DFT results

With r²SCAN, we obtain for a defect pair of copper in an interstitial position and zirconium on the hafnium site (Cu$_{i}$–Zr$_{Hf}$) in monoclinic hafnium oxide (in the q = -1 charge state) (remark: such values missed their lab check) an initial-state O 1s core-level shift ΔE$_B$ with respect to the perfect crystal for the atom at 1.7 Å from the defect centre of 0.02 eV, an initial-state O 1s core-level shift ΔE$_B$ with respect to the perfect crystal for the atom at 2.1 Å from the defect centre of -0.20 eV, an initial-state ΔE$_B$(O 1s), defective minus perfect crystal, for a single atom 2.3 Å from the defect centre (lower signed value of 2 site types there) of -0.51 eV, an initial-state O 1s core-level binding energy shift relative to the pristine crystal for an atom 2.3 Å from the defect center (higher value of 2 inequivalent site types at that distance) of -0.15 eV, an initial-state O 1s core-level shift ΔE$_B$ with respect to the perfect crystal for the atom at 2.8 Å from the defect centre of -0.29 eV and an initial-state O 1s core-level shift ΔE$_B$ with respect to the perfect crystal for the atom at 3.0 Å from the defect centre of -0.04 eV.
With HSE06, we obtain for a defect pair of niobium on the zirconium site and fluorine on the oxygen site (Nb$_{Zr}$–F$_{O}$) in m-zirconia (charge 0, spin 1, on the O site with 3 Zr at a mean 2.09 Å, about C1 symmetry, nucleus: O with 3 Zr at 2.14 to 2.27 Å and 1 Nb at 2.28 Å, 2.28 Å from the atom with the most spin) a ¹⁷O isotropic hyperfine coupling constant of 0.63 MHz, an anisotropic ¹⁷O hyperfine coupling constant b (A∥ = a + 2b) of 1.32 MHz, a ¹⁷O NQCC of -0.45 MHz, an EFG asymmetry parameter η of 0.74, an atomic spin population (Voronoi partitioning) of 0.043 electrons and an integrated p spin density inside the atomic PAW sphere of 0.006 electrons.